First-principles data

GGA-PBEsol predicts that ZB GaN containing 2.08% lithium and 4.17% hafnium (cation basis) (zero external stress, random alloy modelled by one Ga45Hf2LiN48 SQS) (remark: not checked against measurements) has an a-axis lattice parameter of 4.518 Å. GGA-PBEsol predicts that layered hexagonal (held flat) AlN with Mg on 8.33% of the cation sites and Zr on 8.33% of the cation sites (clamped to the wurtzite phase's (0001) plane at +2% biaxial strain, one quasi-random Al40Mg4Zr4N48 cell) (remark: not checked against measurements) has an a-axis lattice parameter of 3.246 Å and a unit-cell dimension along the c axis of 4.381 Å.